reaction ZrBr₄* + SiH₃* → ZrBr₃* + SiH₃Br* on Si-terminated ZrSi₂(021) (axes c < a < b); harmonic transition-state theory on RPBE//rev-vdW-DF2 (remark: the saddle is only one stage's, and another may be higher; a lower path, on which other bonds change too, may exist; the barrier may be too low, as DFT didn't follow the whole path; DFT didn't follow the whole path); lg(k_f/s⁻¹) at 200 °C, site-normalised, unit coverages: -0.7; lg(k_f/s⁻¹) at 300 °C, site-normalised, unit coverages: 1.8; lg(k_f/s⁻¹) at 400 °C, site-normalised, unit coverages: 3.5; log10 of the reverse rate constant in s⁻¹ at 300 °C, per site at unit coverages: 6.7
reaction chd* → cyclo[CH₂CHCHCHCHCH]* + H* on Mo(110) precovered with 10.7 O per nm², 1.12 nm² cell, chd: 1,3-cyclohexadiene; harmonic transition-state theory on optB88-vdW//rev-vdW-DF2 (remark: the same calculation in rev-vdW-DF2 missed its lab check on clean surfaces' barriers; the layer rearranges into a higher form than its reference, and a lower one may exist; the layer has a lower arrangement that the search missed; may be too fast, as any rise to the separated fragments isn't counted); decadic logarithm of the forward rate coefficient in s⁻¹ at 200 °C: 9.6; decadic logarithm of the forward rate coefficient in s⁻¹ at 300 °C: 10.1; decadic logarithm of the forward rate coefficient in s⁻¹ at 400 °C: 10.5
SiH₃Cl(ads) → SiH₂Cl(ads) + H(ads) on TaSi₂(10-12) (Si termination, F precoverage 15.7 nm⁻²), cell cross-section 1.53 nm^2; harmonic transition-state theory on RPBE//rev-vdW-DF2 (remark: the surface itself rearranges; the layer rearranges into a lower form than its reference; an adsorbed state may be short-lived; it may split as it lands; the layer has a lower arrangement that the search missed; counts from the reactant's rearranged layer; the top may be too high, as its layer is in a higher form than the reactant's; the search may have missed a lower arrangement of the layer; may include a further rebuilding of the surface; the saddle is mainly another motion than the bond's breaking; the reactant is unbound in this method, so this means little); decadic logarithm of the forward rate coefficient in s⁻¹ at 200 °C: -4.0; decadic logarithm of the forward rate coefficient in s⁻¹ at 300 °C: -1.5; decadic logarithm of the forward rate coefficient in s⁻¹ at 400 °C: 0.3
dissociation of adsorbed Ir(chd) into adsorbed Ir(cyclo[CH₂CHCHCHCHCH]) and adsorbed H on Ir(211), chd: 1,3-cyclohexadiene; harmonic transition-state theory on r2SCAN+rVV10//rev-vdW-DF2 (remark: the same calculation in rev-vdW-DF2 missed its lab check on barriers; the barrier may be far too high, as the path may not begin at the reactant's lowest pose); decadic logarithm of the forward rate coefficient in s⁻¹ at 200 °C: 10.6; decadic logarithm of the forward rate coefficient in s⁻¹ at 300 °C: 11.0; decadic logarithm of the forward rate coefficient in s⁻¹ at 400 °C: 11.3; log10 of the reverse rate constant in s⁻¹ at 300 °C, per site at unit coverages: 4.0
the reaction cyclo[C(CH)CHCHCHCH]* → cyclo[CCHCHCHCH]* + CH* on Si-terminated HfSi(210) (axes b < c < a); harmonic transition-state theory on RPBE//rev-vdW-DF2; decadic logarithm of the forward rate coefficient in s⁻¹ at 200 °C: -3.8; decadic logarithm of the forward rate coefficient in s⁻¹ at 300 °C: -0.8; decadic logarithm of the forward rate coefficient in s⁻¹ at 400 °C: 1.3; log10 of the reverse rate constant in s⁻¹ at 300 °C, per site at unit coverages: -3.5
reaction Al(iPr-amd)Cl₂* → AlCl₂* + iPr-amd* on Al-terminated NiAl(100), iPr-amd: N,N'-diisopropylacetamidinate; harmonic transition-state theory on optB88-vdW//rev-vdW-DF2 (remark: the same calculation in rev-vdW-DF2 missed its lab check on barriers; the barrier may be far too high, as the path may not begin at the reactant's lowest pose); decadic logarithm of the forward rate coefficient in s⁻¹ at 200 °C: 7.6; decadic logarithm of the forward rate coefficient in s⁻¹ at 300 °C: 8.7; decadic logarithm of the forward rate coefficient in s⁻¹ at 400 °C: 9.4; log10 of the reverse rate constant in s⁻¹ at 300 °C, per site at unit coverages: 5.9; log10 of the reactive sticking coefficient at 300 °C: 0.0
SiF(CH₃)₂(a) → Si(CH₃)₂(a) + F(a) on the Pt(111) facet; harmonic transition-state theory on r2SCAN+rVV10//rev-vdW-DF2 (remark: the same calculation in rev-vdW-DF2 missed its lab check on barriers); decadic logarithm of the forward rate coefficient in s⁻¹ at 200 °C: -3.2; decadic logarithm of the forward rate coefficient in s⁻¹ at 300 °C: -0.3; decadic logarithm of the forward rate coefficient in s⁻¹ at 400 °C: 1.6; log10 of the reverse rate constant in s⁻¹ at 300 °C, per site at unit coverages: 11.4
surface reaction SiH₃CH₂CHCH₂_ads → CH₂CHCH₂_ads + SiH₃_ads at the Co/Si-terminated (110) surface of CoSi₂; harmonic transition-state theory on r2SCAN+rVV10//rev-vdW-DF2 (remark: the same calculation in rev-vdW-DF2 missed its lab check on barriers; the path may rise further; it probably has a faster way to split; only an estimate, as no saddle converged); decadic logarithm of the forward rate coefficient in s⁻¹ at 200 °C: 3.2; decadic logarithm of the forward rate coefficient in s⁻¹ at 300 °C: 4.7; decadic logarithm of the forward rate coefficient in s⁻¹ at 400 °C: 5.8; log10 of the reverse rate constant in s⁻¹ at 300 °C, per site at unit coverages: -2.1; log10 of the reactive sticking coefficient at 300 °C: -0.6
reaction MoO2Br2* + Si* → MoO2Br* + SiBr* on Si-terminated Mo3Si(110) precovered with 11.8 O per nm², cell cross-section 1.35 nm^2; harmonic transition-state theory on optB88-vdW//rev-vdW-DF2 (remark: the same calculation in rev-vdW-DF2 missed its lab check on clean surfaces' barriers; the surface itself rearranges; the layer rearranges into a higher form than its reference, and a lower one may exist; the layer has a lower arrangement that the search missed; the barrier may be too low, as DFT didn't follow the whole path; DFT didn't follow the whole path); lg(k_f/s⁻¹) at 200 °C, site-normalised, unit coverages: -4.7; lg(k_f/s⁻¹) at 300 °C, site-normalised, unit coverages: -1.6; lg(k_f/s⁻¹) at 400 °C, site-normalised, unit coverages: 0.7
reaction Sc(Me-amd)Cp2* → Sc(CH3NC(CH3)NCH2)Cp2* + H* on Al/Sc-terminated Al3Sc(111) precovered with 3.4 C2H5 per nm², 2.03 nm² cell, Me-amd: N,N'-dimethylacetamidinate; harmonic transition-state theory on rev-vdW-DF2 (remark: this method missed its lab check on clean surfaces' barriers; may be too fast, as any rise to the separated fragments isn't counted); decadic logarithm of the forward rate coefficient in s⁻¹ at 200 °C: 0.2; decadic logarithm of the forward rate coefficient in s⁻¹ at 300 °C: 2.3; decadic logarithm of the forward rate coefficient in s⁻¹ at 400 °C: 3.9; log10(s_r) at 300 °C, with s_r the reactive sticking coefficient without blocking by the layer: -10.3
reaction Rh(EtCp)(chd)* → Rh(chd)* + (EtCp)* on Rh(211), chd: 1,3-cyclohexadiene; harmonic transition-state theory on r2SCAN+rVV10//rev-vdW-DF2 (remark: the same calculation in rev-vdW-DF2 missed its lab check on barriers; an adsorbate's ring lies on the surface, and has nearly left its metal; DFT didn't follow the whole path; the saddle is mainly another motion than the bond's breaking; the slab's lower magnetic state isn't used); decadic logarithm of the forward rate coefficient in s⁻¹ at 200 °C: 11.5; decadic logarithm of the forward rate coefficient in s⁻¹ at 300 °C: 11.8; decadic logarithm of the forward rate coefficient in s⁻¹ at 400 °C: 12.0
the reaction SiI3OCH(CH3)2* → CH3CH(CH3)O* + SiI3* on Si-terminated C49-TiSi2(021) (axes a < c < b); harmonic transition-state theory on r2SCAN+rVV10//rev-vdW-DF2 (remark: the same calculation in rev-vdW-DF2 missed its lab check on barriers; only an estimate, as no saddle converged; further bonds break past the saddle); decadic logarithm of the forward rate coefficient in s⁻¹ at 200 °C: 9.1; decadic logarithm of the forward rate coefficient in s⁻¹ at 300 °C: 9.5; decadic logarithm of the forward rate coefficient in s⁻¹ at 400 °C: 9.8; log10 of the reactive sticking coefficient at 300 °C: -2.8
the reaction CH2CCHCCH2* → CH2CCHCCH* + H* on Ni/Si-terminated NiSi(010) (axes b < a < c); harmonic transition-state theory on optB88-vdW//rev-vdW-DF2 (remark: the same calculation in rev-vdW-DF2 missed its lab check on barriers; the barrier may be too low, as DFT didn't follow the whole path); decadic logarithm of the forward rate coefficient in s⁻¹ at 200 °C: 0.7; decadic logarithm of the forward rate coefficient in s⁻¹ at 300 °C: 2.9; decadic logarithm of the forward rate coefficient in s⁻¹ at 400 °C: 4.4; log10 of the reverse rate constant in s⁻¹ at 300 °C, per site at unit coverages: 3.7
CH₃CH(CH₃)NC(CH₂)NC(CH₂)CH₃* dissociating to CH₃C(CH₂)NC(CH₂)NC(CH₃)CH₃* + H* on Al/Cu-terminated η2-CuAl(001) (b < c < a); harmonic transition-state theory on r2SCAN+rVV10//rev-vdW-DF2 (remark: the same calculation in rev-vdW-DF2 missed its lab check on barriers); decadic logarithm of the forward rate coefficient in s⁻¹ at 200 °C: 0.2; decadic logarithm of the forward rate coefficient in s⁻¹ at 300 °C: 2.5; decadic logarithm of the forward rate coefficient in s⁻¹ at 400 °C: 4.1; log10 of the reverse rate constant in s⁻¹ at 300 °C, per site at unit coverages: 7.9
reaction Al(N(CH3)2)I2* → AlI2* + N(CH3)2* on Al/Cu-terminated θ-CuAl2(101); harmonic transition-state theory on rev-vdW-DF2 (remark: this method missed its lab check on barriers); decadic logarithm of the forward rate coefficient in s⁻¹ at 200 °C: 7.0; decadic logarithm of the forward rate coefficient in s⁻¹ at 300 °C: 8.1; decadic logarithm of the forward rate coefficient in s⁻¹ at 400 °C: 8.9; log10 of the reverse rate constant in s⁻¹ at 300 °C, per site at unit coverages: 11.1; log10 of the reactive sticking coefficient at 300 °C: 0.0
H₂* → 2 H* on Co/Si-terminated CoSi(100) with 8.5 Cl atoms per nm² preadsorbed, cell cross-section 1.17 nm^2; harmonic transition-state theory on r2SCAN+rVV10//rev-vdW-DF2 (remark: the same calculation in rev-vdW-DF2 missed its lab check on clean surfaces' barriers; the surface itself rearranges; the slab's lower magnetic state isn't used); decadic logarithm of the forward rate coefficient in s⁻¹ at 200 °C: 12.5; decadic logarithm of the forward rate coefficient in s⁻¹ at 300 °C: 12.6; decadic logarithm of the forward rate coefficient in s⁻¹ at 400 °C: 12.7; log10 of the reverse rate constant in s⁻¹ at 300 °C, per site at unit coverages: 10.5
reaction Ti(CH3CH(CH3)O)* + H* → Ti* + CH3CH(CH3)OH* on Si/Ti-terminated Ti5Si3(0001); harmonic transition-state theory on r2SCAN+rVV10//rev-vdW-DF2 (remark: the same calculation in rev-vdW-DF2 missed its lab check on barriers; run without spin, with rev-vdW-DF2's change with spin added; the program warned about an electronic state; the saddle is only one stage's, and another may be higher; DFT didn't follow the whole path); lg(k_f/s⁻¹) at 200 °C, site-normalised, unit coverages: -15.5; lg(k_f/s⁻¹) at 300 °C, site-normalised, unit coverages: -10.2; lg(k_f/s⁻¹) at 400 °C, site-normalised, unit coverages: -6.5; log10 of the reverse rate constant in s⁻¹ at 300 °C, per site at unit coverages: 13.1
dissociation of adsorbed TaI into adsorbed Ta and I on the Al-terminated Al₃Ta(110) surface precovered with 9.3 C per nm², cell cross-section 1.4 nm^2; harmonic transition-state theory on r2SCAN+rVV10//rev-vdW-DF2 (remark: the same calculation in rev-vdW-DF2 missed its lab check on clean surfaces' barriers; the surface itself rearranges; the layer rearranges into a lower form than its reference; the layer has a lower arrangement that the search missed; counts from the reactant's rearranged layer; the search may have missed a lower arrangement of the layer; may include a further rebuilding of the surface); decadic logarithm of the forward rate coefficient in s⁻¹ at 200 °C: 6.1; decadic logarithm of the forward rate coefficient in s⁻¹ at 300 °C: 7.2; decadic logarithm of the forward rate coefficient in s⁻¹ at 400 °C: 8.0
surface reaction CHCN_ads → CH_ads + CN_ads at the Hf/N-terminated (100) surface of HfN; harmonic transition-state theory on r2SCAN+rVV10//rev-vdW-DF2 (remark: the same calculation in rev-vdW-DF2 missed its lab check on barriers; the barrier may be too low, as DFT didn't follow the whole path); decadic logarithm of the forward rate coefficient in s⁻¹ at 200 °C: -13.4; decadic logarithm of the forward rate coefficient in s⁻¹ at 300 °C: -8.8; decadic logarithm of the forward rate coefficient in s⁻¹ at 400 °C: -5.5; log10 of the reverse rate constant in s⁻¹ at 300 °C, per site at unit coverages: 2.4
NH₃* → NH₂* + H* on Ru(10-15) with 1.2 chd per nm², 1.69 nm² cell, chd: 1,3-cyclohexadiene; harmonic transition-state theory on optB88-vdW//rev-vdW-DF2 (remark: the same calculation in rev-vdW-DF2 missed its lab check on clean surfaces' barriers); decadic logarithm of the forward rate coefficient in s⁻¹ at 200 °C: 3.0; decadic logarithm of the forward rate coefficient in s⁻¹ at 300 °C: 4.6; decadic logarithm of the forward rate coefficient in s⁻¹ at 400 °C: 5.7; log10 of the reverse rate constant in s⁻¹ at 300 °C, per site at unit coverages: -0.9
reaction CoO(Cp)* → Co(Cp)* + O* on Co(0001); harmonic transition-state theory on rev-vdW-DF2 (remark: this method missed its lab check on barriers); decadic logarithm of the forward rate coefficient in s⁻¹ at 200 °C: 8.4; decadic logarithm of the forward rate coefficient in s⁻¹ at 300 °C: 9.2; decadic logarithm of the forward rate coefficient in s⁻¹ at 400 °C: 9.8; log10 of the reverse rate constant in s⁻¹ at 300 °C, per site at unit coverages: 8.9
cleavage of oxygen from surface-bound MoO₂Br₂, with MoOBr₂ and O both staying adsorbed, on Mo₅Si₃(110) terminated by silicon; harmonic transition-state theory on rev-vdW-DF2 (remark: this method missed its lab check on barriers; it probably has a faster way to split); decadic logarithm of the forward rate coefficient in s⁻¹ at 200 °C: 9.0; decadic logarithm of the forward rate coefficient in s⁻¹ at 300 °C: 9.7; decadic logarithm of the forward rate coefficient in s⁻¹ at 400 °C: 10.2; log10 of the reverse rate constant in s⁻¹ at 300 °C, per site at unit coverages: 0.6; log10 of the reactive sticking coefficient at 300 °C: 0.0
reaction SiHCl3* → SiCl3* + H* on Si-terminated PtSi(011) (axes b < a < c) precovered with 3.8 CH3 per nm², cell cross-section 1.58 nm^2; harmonic transition-state theory on r2SCAN+rVV10//rev-vdW-DF2 (remark: the same calculation in rev-vdW-DF2 missed its lab check on clean surfaces' barriers; may be too fast, as any rise to the separated fragments isn't counted); decadic logarithm of the forward rate coefficient in s⁻¹ at 200 °C: 10.2; decadic logarithm of the forward rate coefficient in s⁻¹ at 300 °C: 10.5; decadic logarithm of the forward rate coefficient in s⁻¹ at 400 °C: 10.7; log10(s_r) at 300 °C, with s_r the reactive sticking coefficient without blocking by the layer: -1.3
surface reaction Al(N(CH₃)₂)(C5H4C2H5)(ad) → Al(C5H4C2H5)(ad) + N(CH₃)₂(ad) on Al/Co-terminated CoAl (110); harmonic transition-state theory on rev-vdW-DF2 (remark: this method missed its lab check on barriers; an adsorbate's ring lies on the surface, and has nearly left its metal); decadic logarithm of the forward rate coefficient in s⁻¹ at 200 °C: 3.2; decadic logarithm of the forward rate coefficient in s⁻¹ at 300 °C: 5.0; decadic logarithm of the forward rate coefficient in s⁻¹ at 400 °C: 6.2